Formula, Symmetry, Case, Method, Re(ñ) of the film at 285 nm, Extinction coefficient κ of the film at a wavelength of 285 nm
CrTiTaO6, P42nm, "gap: HSE06, wavelength: 285, period: 78, width: 23, height: 117", "r²SCAN with the gap of HSE06, with independent particles", 2.68, 0.50
double perovskite barium manganese tungstate, "Fm-3m, cubic", "gap: HSE06, wavelength: 285, period: 100, width: 30, height: 150", "r²SCAN+U with the gap of HSE06, with independent particles", 2.55, 0.01